{"formula": "tetragonal Rh2PdZn3", "sg": "P4/mmm, No. 123", "xc": "r²SCAN", "average DOS within approximately ±0.2 eV of the Fermi level [states/eV per atom]": 0.369}
{"formula": "cubic TaTcIrAl (110) surface", "sg": "F-43m, No. 216", "case": "film thickness 13.1 Å", "xc": "HSE12s", "average DOS within approximately ±0.2 eV of the Fermi level [states/eV per atom]": 0.264}
{"formula": "MgAu4CuAl2", "sg": "R-3m", "case": "(10-10) surface, 5.1 Å film", "xc": "r²SCAN", "remark": "doubtful: the cells may differ in a second way, such as a distortion that only some of them made, so their differences needn't come from the stated change", "average DOS within approximately ±0.2 eV of the Fermi level [states/eV per atom]": 0.305}
{"formula": "9R Li", "sg": "R-3m", "xc": "r²SCAN+D4", "average DOS within approximately ±0.2 eV of the Fermi level [states/eV per atom]": 0.455, "mean Fermi velocity ⟨v_F⟩ [10⁵ m/s]": 8.384}
{"formula": "monoclinic Pd4AuSn (110) surface", "sg": "C2/m, No. 12", "case": "film thickness 10.7 Å", "xc": "GGA-PBEsol", "average DOS within approximately ±0.2 eV of the Fermi level [states/eV per atom]": 0.463}
{"formula": "cubic CrMn2Si (110) surface", "sg": "Fm-3m, No. 225", "case": "film thickness 9.8 Å", "xc": "GGA-PBEsol", "remark": "doubtful", "average DOS within approximately ±0.2 eV of the Fermi level [states/eV per atom]": 0.881, "spin polarisation in the vicinity of the Fermi level [%]": -21.71, "maximum local spin moment [Bohr magnetons]": 1.833}
{"formula": "tetragonal LaIrAl3", "sg": "I4mm, No. 107", "xc": "r²SCAN", "average DOS within approximately ±0.2 eV of the Fermi level [states/eV per atom]": 0.567}
{"formula": "Sc5Ru4Ga", "sg": "P4/mmm", "xc": "HSE", "average DOS within approximately ±0.2 eV of the Fermi level [states/eV per atom]": 0.450}
{"formula": "orthorhombic Ti5WGe2Si2 (100) surface", "sg": "Cmmm, No. 65", "case": "film thickness 7.1 Å", "xc": "HSE", "average DOS within approximately ±0.2 eV of the Fermi level [states/eV per atom]": 0.555}
{"formula": "hexagonal VRu3 (0001) surface", "sg": "P63/mmc, No. 194", "case": "film thickness 4.2 Å", "xc": "GGA-PBEsol", "average DOS within approximately ±0.2 eV of the Fermi level [states/eV per atom]": 1.268}
{"formula": "trigonal Y3PS2 (10-10) surface", "sg": "P-3m1, No. 164", "case": "film thickness 13.5 Å", "xc": "GGA-PBEsol", "average DOS within approximately ±0.2 eV of the Fermi level [states/eV per atom]": 0.416}
{"formula": "YMnGe", "case": "(001) film, about 14 Å thick (on the ordered crystal's own axes), with La for the outermost Y", "xc": "r²SCAN", "average DOS within approximately ±0.2 eV of the Fermi level [states/eV per atom]": 0.766, "spin polarisation in the vicinity of the Fermi level [%]": -4.42, "maximum local spin moment [Bohr magnetons]": 3.306}
{"formula": "tetragonal Y5Bi4Se", "sg": "I4/m, No. 87", "xc": "HSE", "average DOS within approximately ±0.2 eV of the Fermi level [states/eV per atom]": 0.205}
{"formula": "NiCu3", "sg": "P4/mmm", "case": "(110) surface, 3.5 Å film", "xc": "r²SCAN+SOC", "remark": "doubtful", "average DOS within approximately ±0.2 eV of the Fermi level [states/eV per atom]": 0.607}
{"formula": "tetragonal V2Fe3Al (110) surface", "sg": "P4/mmm, No. 123", "case": "film thickness 8.0 Å", "xc": "GGA-PBEsol", "average DOS within approximately ±0.2 eV of the Fermi level [states/eV per atom]": 0.804, "maximum local spin moment [Bohr magnetons]": 0.000}
{"formula": "rhombohedral MgSc2Pd4Sn (11-20) surface", "sg": "R-3m, No. 166", "case": "film thickness 11.4 Å", "xc": "WC", "average DOS within approximately ±0.2 eV of the Fermi level [states/eV per atom]": 0.518}